When tetragonal CoPtPdNi5 (#123) (uniaxial strain ε = -0.5% along [110]) is calculated with EAM (force field), the energy relative to the unstrained cell is 0.141 meV/atom and the uniaxial stress, positive in tension is -0.742 GPa.
We ran PET-MAD-S 1.6 (machine-learned potential) on cubic Bi2Ir2O7 (#227) (+1.6% strain along the [111] axis, no transverse cell relaxation) and found that its energy relative to the unstrained cell is 3.209 meV/atom and its uniaxial stress, positive in tension is 4.915 GPa.
When SnTe (Pnma) (+2.4% biaxial strain in the (100) plane) is calculated with rev-vdW-DF2, the energy relative to the unstrained cell is 7.912 meV/atom and the mean in-plane stress, positive in tension is 1.559 GPa.
We ran GGA-PBEsol on monoclinic Ti4Co2AgIn4 (#10) (under biaxial strain of -2.4% in the (001) plane) and found that its energy relative to the unstrained cell is 12.83 meV/atom and its mean in-plane stress, positive in tension is -5.001 GPa.
We ran GGA-PBEsol on hexagonal Ti3Sn (under biaxial strain of +2% in the (0001) plane) and found that its energy relative to the unstrained cell is 9.225 meV/atom and its mean in-plane stress, positive in tension is 4.395 GPa.
When trigonal Y9Al3SO2 (#164) (uniaxial strain ε = +0.75% along [0001]) is calculated with PET-OMat-S (machine-learned potential), the energy relative to the unstrained cell is 0.359 meV/atom and the uniaxial stress, positive in tension is 0.663 GPa.
We ran GGA-PBEsol on Ca3RhCu (P21/m) (+1.6% biaxial strain in the (100) plane, other dimensions held) and found that its energy relative to the unstrained cell is 3.460 meV/atom and its mean in-plane stress, positive in tension is 1.634 GPa.
When monoclinic K6Fe2O5 (#8) (uniaxial strain ε = +1.6% along [001]) is calculated with SevenNet-l3i5 (machine-learned potential), the energy relative to the unstrained cell is 0.461 meV/atom and the uniaxial stress, positive in tension is 0.430 GPa.
When orthorhombic LaSO (#64) ((010)-plane biaxial strain: -3.6%, cell clamped out of plane) is calculated with PBEsol+D3(BJ), the energy relative to the unstrained cell is 38.28 meV/atom and the mean in-plane stress, positive in tension is -10.00 GPa.
We ran r²SCAN on scheelite-type BaWO4 (#88) (under biaxial strain of -2.25% in the (001) plane) and found that its energy relative to the unstrained cell is 6.806 meV/atom and its mean in-plane stress, positive in tension is -2.752 GPa.
We ran PET-MAD-S 1.6 (machine-learned potential) on orthorhombic ordered RbTa0.5Nb0.5O3 (#44) (under +2.25% shear between [010] and [100]) and found that its energy relative to the unstrained cell is 2.111 meV/atom and its shear stress is 2.206 GPa.
We ran MEAM (force field) on MnCo3 (P63/mmc) (-2% biaxial strain in the (0001) plane) and found that its energy relative to the unstrained cell is 9.814 meV/atom and its mean in-plane stress, positive in tension is -7.326 GPa.